formula  space group  system  functional  result
HgMg3Se3Te  P3m1, no. 156  -2.4% biaxial strain in the (11-20) plane  r²SCAN  energy relative to the unstrained structure 6.238 meV atom⁻¹; avg. in-plane stress (+ = tension) -1.388 GPa
Pb4SSe2Te  P2/m, no. 10  -1.6% biaxial strain in the (001) plane  optB88-vdW  energy relative to the unstrained structure 3.459 meV atom⁻¹; avg. in-plane stress (+ = tension) -1.141 GPa
zinc blende cadmium selenide  -  +1.2% biaxial strain in the (110) plane  GGA-PBEsol  energy relative to the unstrained structure 1.919 meV atom⁻¹; avg. in-plane stress (+ = tension) 0.927 GPa
rhombohedral antimony  R-3m, no. 166  -1% biaxial strain in the (11-20) plane  GGA-PBEsol  energy relative to the unstrained structure 1.727 meV atom⁻¹; avg. in-plane stress (+ = tension) -0.916 GPa
Ga2BP3  P3m1, no. 156  -2.25% biaxial strain in the (0001) plane, other dimensions held  PET-OMat-S (machine-learned potential)  energy relative to the unstrained structure 12.72 meV atom⁻¹; avg. in-plane stress (+ = tension) -5.389 GPa
Mg2ScTaO6 (magnesium scandium tantalum oxide)  R3, no. 146  -0.75% biaxial strain in the (0001) plane  r²SCAN+rVV10  energy relative to the unstrained structure 1.434 meV atom⁻¹; avg. in-plane stress (+ = tension) -2.832 GPa
Ga2AlNP2  I-4m2, no. 119  +3% uniaxial strain along [001], other dimensions held  GGA-PBEsol  energy relative to the unstrained structure 7.142 meV atom⁻¹; σ_uniaxial (tensile > 0) 4.530 GPa
orthorhombic barium disilicide  -  -1% uniaxial strain along [010]  GGA-PBEsol  energy relative to the unstrained structure 0.483 meV atom⁻¹; σ_uniaxial (tensile > 0) -0.558 GPa
BaAg2SiS2Te2  C2, no. 5  +0.8% biaxial strain in the (001) plane  SevenNet-l3i5 (machine-learned potential)  energy relative to the unstrained structure 0.381 meV atom⁻¹; avg. in-plane stress (+ = tension) 0.269 GPa
stannite CZGSe  I-42m, no. 121  +1.8% shear strain between [001] and [100]  LDA  energy relative to the unstrained structure 0.908 meV atom⁻¹; τ_shear 0.777 GPa
4H-silicon carbide  -  -2.4% biaxial strain in the (0001) plane  PBEsol+D3(BJ)  energy relative to the unstrained structure 25.00 meV atom⁻¹; avg. in-plane stress (+ = tension) -16.23 GPa
Cd4Zn2SeS3Te2  C2, no. 5  -1.5% biaxial strain in the (001) plane  Stillinger-Weber (force field)  energy relative to the unstrained structure 3.175 meV atom⁻¹; avg. in-plane stress (+ = tension) -1.310 GPa
Li2TeIBr5  Cm  -1% uniaxial strain along [100]  r²SCAN+D3(BJ)  energy relative to the unstrained structure 0.324 meV atom⁻¹; σ_uniaxial (tensile > 0) -0.361 GPa
GaBNAs  P-6m2, no. 187  -2% biaxial strain in the (0001) plane  r²SCAN+D3(BJ)  energy relative to the unstrained structure 23.80 meV atom⁻¹; avg. in-plane stress (+ = tension) -12.26 GPa
MgCdSSe  P3m1, no. 156  +1% biaxial strain in the (0001) plane  AM05  energy relative to the unstrained structure 1.330 meV atom⁻¹; avg. in-plane stress (+ = tension) 0.837 GPa
Cd4HgS3Te2  R3m, no. 160  +6.75% shear strain between [11-20] and [1-100]  BEEF-vdW  energy relative to the unstrained structure 6.436 meV atom⁻¹; τ_shear 1.018 GPa